Simulation summary

Within transition-state theory on r2SCAN+rVV10, the reaction MoO2Cl2 → MoO2Cl* + Cl* at a full inhibitor layer of (dimethylamino)trimethylsilane (bound by SiMe3(NMe2) → SiC5H14N* + ½ H2; 2.0 per nm²) on bare Mo(110) (1.54 nm² cell, gas at 10 Pa) (remark: not checked against measurements; an upper limit; the inhibitors move aside, over an unknown barrier; with estimated vibrations) is found to have a log10 of the probability of reaction per gas-surface collision at 400 °C of 0.0. the gas-phase dissociation BMe2(NH2) → BMe2 + NH2 was studied in r2SCAN-D4//ωB97X-D3(BJ) (remark: not checked against measurements), where its bond cleavage energy at 0 K equals 5.49 eV. An O atom (neighbours Zn at 2.03 Å (which has 4 O), Zn at 2.05 Å (4 O), In at 2.16 Å (5 O), In at 2.26 Å (5 O); 2.39 Å from the defect) at interstitial H (charge 0; as H on metal; nearest metals Zn at 1.7 Å, Zn at 1.8 Å, In at 3.0 Å, Zn at 3.1 Å and Ga at 3.5 Å) in low-density non-crystalline InGaZnO₄ (mass density 5.24 g/cm³) was studied in HSE06 on r2SCAN geometries (remark: a learned potential made the glass; the structure isn't a minimum in HSE06; this form is never the stable one in HSE06), where its s contribution to the local spin moment in the PAW sphere equals 0.006 electrons and its np↑ − np↓ within the atomic PAW sphere equals 0.124 electrons. The reaction GeCl4(g) → GeCl3* + Cl* (dissociative adsorption) at the two atoms of one dimer (bare Si and bare Si) on Si(001)-(2×1):H surface, apart from the reacting sites (2.36 nm² cell) was studied in HSE06-D3(BJ)//r2SCAN+rVV10 with a ωB97M-V cluster correction (remark: not checked against measurements), where its ΔE_ads before reaction (negative if bound) equals -0.55 eV and its energy of reaction, from isolated reactants to product equals -3.48 eV. Within r2SCAN+rVV10, cubic zinc-blende Al₀.₇₅Sc₀.₂₅N with 25% of the cations substituted by Ga (stress-free, one quasi-random Al24Sc12Ga12N48 cell) is found to have a Bader charge of Al (average) of 2.49 e, a Bader charge of Sc (average) of 1.87 e, a Bader charge of Ga (average) of 1.61 e and a Bader charge of N (average) of -2.11 e. Within r2SCAN+rVV10//rev-vdW-DF2, CH₃C* dissociation to CH₂C* + H* at the (211) surface of iridium (remark: the same calculation in rev-vdW-DF2 missed its lab check) is found to have a barrier height from the adsorbed reactant to the transition state of 0.50 eV. The reaction SiHCl3(g) → SiHCl2* + Cl* (dissociative adsorption) at the two atoms of one dimer (bare Si and bare Si) on H-terminated Si(001)-(2×1) apart from the reaction site, with one C atom in the nearest equivalent top-layer site not bonded to the reaction site (2.36 nm² cell) was studied in transition-state theory on r2SCAN+rVV10 (remark: this method missed its lab check on barriers), where its log10 of the surface reaction rate constant in s⁻¹, starting from the adsorbed state, at 800 °C equals 10.7 and its log10 of the surface reaction rate constant in s⁻¹, starting from the adsorbed state, at 1000 °C equals 10.9. a single Au adatom on Cu(100) was studied in RPBE (remark: the same calculation in r2SCAN+rVV10 missed its lab check on metal adatoms), where its adsorption energy relative to the free atom (negative = bound) equals -2.664 eV. Within HSE06-D3(BJ)//r2SCAN+rVV10, the reaction O-H* + ZrCl4 → O-ZrCl3* + HCl at a full inhibitor layer of (dimethylamino)trimethylsilane (bound by SiMe3(NMe2) + H* → SiC3H9* + C2H7N; 2.8 per nm²) on amorphous SiO₂ film surface with an areal OH density of 4.1/nm² (1.45 nm² cell) (remark: not checked against measurements; one patch of a glass that a learned potential made; the slab has a lower form) is found to have a transition-state energy relative to the separated reactants of 0.64 eV, an activation barrier from the adsorbed state of 1.34 eV, an inhibitor-induced shift in transition-state energy (inhibited minus uninhibited surface, each at its best site) of 1.36 eV, an adsorbed-product state energy with respect to the isolated reactants of 0.42 eV and a ΔE_rxn (separated reactants → separated products) of 0.14 eV. Within RPBE on r2SCAN geometries, platinum at the tantalum position in Si₂Ta [P6₂22] (rich limits set by the pure elements or spontaneous vacancies, ignoring other compounds) (remark: not checked against measurements) is found to have a dissolution energy of Pt from bulk Pt (Ta-rich) of 1.81 eV and a dissolution energy of Pt from bulk Pt (Si-rich) of 0.47 eV. Within harmonic transition-state theory on r2SCAN+rVV10//rev-vdW-DF2, the elementary step W(OH)Cl₄* + * → WCl₄* + OH* on tetragonal WSi₂(112) with Si termination (remark: the same calculation in rev-vdW-DF2 missed its lab check on barriers; the surface itself rearranges; a reactant or product has no intact minimum) is found to have a log10 of the forward rate constant in s⁻¹ at 200 °C of 8.5, a log10 of the forward rate constant in s⁻¹ at 300 °C of 9.4 and a log10 of the forward rate constant in s⁻¹ at 400 °C of 10.0. the NH* + O* -> OH* + N* step on the Ru(0001) slab was studied in harmonic transition-state theory on RPBE//rev-vdW-DF2, where its lg(kf/s⁻¹) at 200 °C, site-normalised, unit coverages equals -3.2, its lg(kf/s⁻¹) at 300 °C, site-normalised, unit coverages equals -0.3, its lg(kf/s⁻¹) at 400 °C, site-normalised, unit coverages equals 1.7 and its log10 kb (s⁻¹ per site, unit coverages) at 300 °C equals 3.5. Within LDA on r2SCAN+rVV10 geometries, tetragonal (P4mm) PbTiO₃(001) sandwiched between SrO-terminated SrRuO₃(001) electrodes under short-circuit conditions (17 cation planes thick, ending in TiO2, cubic perovskite SrRuO3 strained to fit the film, abrupt single-domain model, with Sn in place of all the outermost cations at its top interface, polarized away from the top interface) (remark: not checked against measurements; sensitive to spin; carriers spilled into the film in r2SCAN+rVV10, so barriers and fields reflect a pinned band edge, not the interface; sensitive to spin in the reference capacitor; carriers spilled into the film in r2SCAN+rVV10, so barriers and fields reflect a pinned band edge, not the interface in the reference capacitor) is found to have a top-interface CBO shift from the stoichiometric-interface value of -0.16 eV. Within scalar-relativistic ωB97M-V, an isolated neutral Al–Sb atom pair (lowest electronic state found, relative to the separate atoms) (remark: not checked against measurements; the basis may hold a barely bound electron too tightly) is found to have an interaction energy at a separation of 0.4 Å of 2351.7 eV. Within r2SCAN + SOC + Boltzmann transport with a constant mean free path, AuNa₂Sn₃ [P6₃/mmc] (r2SCAN structure) (remark: the same calculation in r2SCAN missed its lab check; the mean Hall coefficient's sign depends on the scattering that is assumed) is found to have an ordinary RH at 295 K (H ∥ a, low-field limit, negative if electron-like) of -12.9 ×10⁻¹⁰ m³/C, a low-field ordinary RH (295 K, H ∥ c) of 14.7 ×10⁻¹⁰ m³/C and an ordinary RH at 295 K (low-field limit, directional average, negative if electron-like) of -3.70 ×10⁻¹⁰ m³/C. Within ωB97M-V/C-PCM//B3LYP-D4, the H₃PO₄-aided aqueous reaction of water with the SiO₂ model cluster SiF₃-OSi(OH)₂F that breaks the Si–O bond (3 further explicit waters, etchant at 1 mol/L, associative path) (remark: this method missed its lab check; the change with temperature is unreliable; rough, as its top isn't a saddle) is found to have a log10 of the reaction rate per bond in 1/s from the Eyring equation at 80 °C with 1 M etchant of 3.4 and a log10 of the reaction rate per bond in 1/s from the Eyring equation at 160 °C with 1 M etchant of 3.1. An oxygen monovacancy complexed with titanium at the hafnium position in monoclinic HfO₂ [P2₁/c] (charge +1, spin 1/2, on the O site with 3 Hf at a mean 2.08 Å, about C1 symmetry, nucleus: Ti with 6 O at 1.96 to 2.28 Å, part of the defect and with the most spin) was studied in PBEsol on HSE06 geometries (remark: transition-metal guests' couplings missed their lab check; the orbital term is left out, and may be large), where its anisotropic HFCC b(⁴⁷Ti) in A∥ = A_iso + 2b equals 12.8 MHz. a free-standing (-101) slab of monoclinic (P21/c) ZrO₂ with 8 cation layers (with 1 H2O taken up on each face per 35 Å² cell) was studied in r2SCAN+rVV10 (remark: not checked against measurements), where its cation-plane spacing d(1–2), numbered from the outermost plane, mean of top and bottom equals 1.869 Å, its cation-plane spacing d(2–3), numbered from the outermost plane, mean of top and bottom equals 2.058 Å, its cation-plane spacing d(3–4), numbered from the outermost plane, mean of top and bottom equals 1.994 Å and its cation-plane spacing d(4–5), numbered from the outermost plane, mean of top and bottom equals 1.985 Å. the unimolecular decomposition of gaseous Rh(CO)⁺ to CO⁺ and atomic rhodium was studied in ωB97M-V//ωB97X-D3(BJ) (remark: not checked against measurements; a ground state's spin is unsure; an atom's spin-orbit lowering may be too small), where its dissociation energy (T = 0 K) equals 8.68 eV. Within rev-vdW-DF2, RuH(PF₃)₃_ads → Ru(PF₃)₃_ads + H_ads on aluminum-terminated RuAl(100) (remark: this method puts whole depositions too far uphill) is found to have an energy of reaction with all species adsorbed separately of -0.51 eV. An O atom (bonded to 3 In and 1 Zn; 3.05 Å from the defect) at an O vacancy holding one H (charge +1; as H on metal; the missing O was bonded to 2 In, 1 Ga and 1 Zn; nearest metals In at 2.1 Å, Zn at 2.2 Å, In at 2.2 Å, Ga at 2.4 Å and In at 3.6 Å) in a-InGaZnO (In:Ga:Zn = 10:1:1) was studied in DFT-r2SCAN (remark: not checked against measurements; a learned potential made the glass; without the cell's charged background, about 0.2 eV higher per unit of positive charge; with the core hole its sign may differ), where its initial-state oxygen 1s core-electron binding energy minus its mean value in the film without defects equals 0.29 eV and its initial-state ΔBE(O 1s) vs. the same atom without the defect equals 0.13 eV. Within DFT-r2SCAN, an interstitial Al solute atom in hydrogen-containing amorphous silicon nitride (SiN:H, 20% H) (mean over cells' lowest sites) (remark: not checked against measurements; the glass is a bond-switching model; an electronic state is unsure; charge or spin leaves the guest in some cells; the guest binds to a flaw of the glass in some cells) is found to have a charge-state transition level (+/0) referenced to the VBM of 3.03 eV. A Zn atom (with a share of the trapped electrons; neighbours O at 1.92, 2.01 and 2.16 Å; nearest metal Ga at 2.39 Å; 2.51 Å from the defect) at interstitial H (charge -1; as a hydroxyl; nearest metals Ga at 2.4 Å, Zn at 2.5 Å, Zn at 2.5 Å, Zn at 2.6 Å and Zn at 3.0 Å) in a-Ga-Zn-O (cation ratio Ga:Zn = 1:5) was studied in LAK on r2SCAN geometries (remark: such values missed their lab check; a learned potential made the glass; it may ionize in a larger cell; metals trap two of the electrons, and in HSE06 such forms are almost never as stable as charge +1; includes a lasting rearrangement of the glass), where its ⁶⁷Zn NMR quadrupolar coupling parameter C_Q equals -19.3 MHz and its EFG tensor asymmetry equals 0.70. Within DFT-r2SCAN, Mg [Im-3m] (remark: not checked against measurements; the lattice has imaginary phonons at 295 K in one or more functionals) is found to have an area fraction of open FS sheets of 41 % and a contribution of closed electron sheets to the total Fermi surface area of 59 %.